Simulation summary

Formula & Space group & Functional & Result \\
\hline
Ag$_5$Ge$_2$O$_6$ & No. 162 & DFT-r2SCAN & number of 2p electrons per oxygen atom in filled states 5.0; E$_F$-referenced center of mass of the occupied O 2p partial DOS -4.53 eV \\
Zr$_2$Zn$_2$In & No. 127 & DFT-r2SCAN & number of 4d electrons per zirconium atom in filled states 3.5; E$_F$-referenced center of mass of the occupied Zr 4d partial DOS -1.85 eV; number of 3d electrons per zinc atom in filled states 9.9; E$_F$-referenced center of mass of the occupied Zn 3d partial DOS -7.52 eV; number of 5s electrons per indium atom in filled states 1.2; E$_F$-referenced center of mass of the occupied In 5s partial DOS -6.33 eV \\
La$_2$Ni$_2$Pd & No. 127 & DFT-r2SCAN & number of 4d electrons per palladium atom in filled states 9.3; E$_F$-referenced center of mass of the occupied Pd 4d partial DOS -2.86 eV \\
La$_2$Pt$_4$GaAl & No. 164 & DFT-r2SCAN & number of 4s electrons per gallium atom in filled states 1.2; E$_F$-referenced center of mass of the occupied Ga 4s partial DOS -7.28 eV; number of 4p electrons per gallium atom in filled states 2.1; E$_F$-referenced center of mass of the occupied Ga 4p partial DOS -3.67 eV; number of 3p electrons per aluminum atom in filled states 2.1; E$_F$-referenced center of mass of the occupied Al 3p partial DOS -3.61 eV \\